With r2SCAN+rVV10, we obtain for the band of the Si-O stretch of OH bonded to Hf and Si (one mode per cell) at the reacting site before the step O-HfCl3* + H → O-HfCl2* + HCl (earlier: HfCl4 binds at O-H and loses Cl as HCl) on α-cristobalite SiO2(101) with 4.9 single silanols per nm² (1.6 nm² cell) a mean bond distance of the stretching bonds of 1.675 Å and a longitudinal interatomic force constant (Cartesian IFC) of the bond of 18.7 eV/Å².